Computed values

Within r2SCAN meta-GGA, MnRe₃Au₄Ga₈ (Fmm2, #42) (remark: doubtful: it includes the strain energy of another functional's geometry) is found to have a ΔHf of 0.0 eV/atom.

Within DFT (PBEsol), MgTl₂SiTe₃Se (Cm, #8) is found to have a longitudinal sound speed in the polycrystalline material of 2.582 km/s, a transverse elastic wave velocity in the polycrystal of 1.422 km/s and a Debye characteristic temperature from elastic data of 153.2 K.

La₃V₂N₆ (I4/mmm, #139) was studied in PBEsol+DMFT, where its largest screened d-shell local moment in the paramagnetic phase equals 0.094 μB, its largest instantaneous d-electron local moment equals 1.592 μB and its quasi-particle mass in units of the bare band mass equals 1.139.

Na substituting for Mg in MgMoF5 (C2/c) (1 in 4) was studied in DFT (PBEsol) (remark: not the ground state), where its energy of substitution equals 1.0 eV.

Within HSE06 hybrid DFT, the (110) surface of MoIr (P4/mmm) (5.8 Å film) (remark: doubtful: it includes the strain energy of another functional's geometry) is found to have a surface energy of 3.7 J m-2.

MoPt8 (I4/mmm) was studied in r2SCAN meta-GGA, where its ΔHf equals -0.2 eV/atom.

Nb4CoAg2 (Cmmm) was studied in DFT (PBEsol), where its longitudinal sound speed in the polycrystalline material equals 5.671 km/s, its transverse elastic wave velocity in the polycrystal equals 3.004 km/s and its Debye characteristic temperature from elastic data equals 395.3 K.

Within DFT (PBEsol), a (112̄0) slab of PdAuSnSb (about 8 Å thick, with Pb for the outermost Sn) is found to have an electron work function of 4.4 eV.